DFT results

Task: estimate the r2SCAN ΔSCF on r2SCAN+rVV10 geometries result for an S atom (in F3S; bonded to 3 F, and to O of the surface) of reacted SF4 (split into F3S (on O and Zr) and F (on Zr)) on clean monoclinic ZrO2(-111) slab (coverage = 0.75/nm2) (remark: not checked against measurements; other products may be lower).
Answer: initial-state part of the S 2p3/2 shift (relative to S bonded to 4 F in gaseous SF4) -0.72 eV